Computed values

Formula; Space group; Case; Functional; Remark; Result
In2Sb2S3Se3; R3m; -; r2SCAN+D3(BJ); -; formation energy from the elements -0.50 eV atom⁻¹
CaMgS₂; #123; -; DFT-LDA; without LO-TO splitting; top zone-centre optical mode 334 cm^-1
Al₇P₂Bi₃Sb₂; #160; -; hybrid DFT (HSE06); -; computed E_g 0.18 eV
monoclinic Ga₂S₃; #9; -1.5% [010] uniaxial strain, lateral dimensions fixed; DFT (PBEsol); -; lowest zone-center optical phonon frequency (negative if imaginary) 67.05 cm^-1
Sc₄SnO₈; #12; -; DFT (PBEsol); -; formation energy from the elements -3.09 eV atom⁻¹
BiTeBr; #11; -; HSE06+D3(BJ); -; frequency of the highest optical mode at Γ in the computed cell 164.7 cm^-1
Ba₂AlNbO₆; #225; under uniaxial strain of +1.2% in the [111] direction; DFT (PBEsol); -; "energy relative to the unstrained structure 1.699 meV/atom; uniaxial stress (+ tensile, − compressive) 3.613 GPa"
CH₅NO₂; #7; pressurized to 4 GPa; BEEF-vdW; -; atomic volume 7.9 A^3/atom
Co2NbSi2; I4/mmm; -; DFT (r2SCAN); -; "ab-plane electron-phonon resistivity at 300 K 20.76 uOhm cm; phonon resistivity ρ_ph parallel to c at T = 300 K 8.049 uOhm cm; electron-phonon coupling strength λ 0.214; electronic mean free path at T = 300 K 9.259 nm"
Sc5Co4Ni; P4/mmm; +2.4% uniaxial strain along [100], other dimensions held; DFT (r2SCAN); -; "average DOS within approximately ±0.2 eV of the Fermi level 0.395 states/eV per atom; DOS spin polarization near E_F 25.16 %; maximum atom-resolved spin moment 1.178 Bohr magnetons; energy relative to the unstrained structure 5.359 meV/atom; uniaxial stress (+ tensile, − compressive) 4.538 GPa"
Cu₂InGaSe₄; #82; under uniaxial strain of +2% in the [110] direction; GAM; doubtful: the gap is so narrow that the bands may be crossed or inverted; computed E_g 0.04 eV
Sc₃SeP₂; #71; -; mBEEF; -; formation energy from the elements -1.72 eV atom⁻¹
MgYPdAu; F-43m; -; SevenNet-l3i5 (machine-learned potential); without LO-TO splitting; top zone-centre optical mode 200 cm^-1
BaNiO₂; #63; [001], [010] shear strain component = +2.4%; DFT (PBEsol); -; "energy relative to the unstrained structure 0.592 meV/atom; shear stress τ 0.517 GPa"
SnHfSi₂O₈; #10; -; PET-OMAD-S+D3(BJ) (machine-learned potential); -; atomic volume 9.9 A^3/atom
BeCdSeTe; #25; -; DFT (PBEsol); -; atomic volume 24.7 A^3/atom
Ta₄Pt; #69; -; MS-PBEl; -; atomic volume 17.1 A^3/atom
BaAsF; Cmcm; -; r2SCAN+SOC; doubtful; average DOS within approximately ±0.2 eV of the Fermi level 0.163 states/eV per atom
CdHg₆S₇; #160; -; Stillinger-Weber (force field); -; "elastic constant C44 23.61 GPa; Voigt-Reuss-Hill Poisson ratio ν_VRH 0.328; polycrystalline longitudinal sound velocity 3.752 km/s; speed of sound (shear waves, polycrystal) 1.901 km/s; Θ_D (elastic) 216.7 K"
Sc₃Cu₂Sn₃; #189; -; PET-OMat-S (machine-learned potential); -; bulk modulus K 73 GPa
GaAl2P3; I-4m2; -1% biaxial strain in the (001) plane; DFT (r2SCAN); without LO-TO splitting; top zone-centre optical mode 468 cm^-1
MgZn₂Ga₂O₆; #160; -; DFT (PBEsol); -; "lowest zone-center optical phonon frequency (negative if imaginary) 57.70 cm^-1; ε_∞ (isotropic average) 4.238; direction-averaged n(0) 2.059; signed birefringence (n_ε − n_ω) -0.017"
YSc₂S₃; #164; -; TM; -; formation energy from the elements -2.05 eV atom⁻¹
Cd₂OTe; #122; -; TM; -; atomic volume 23.6 A^3/atom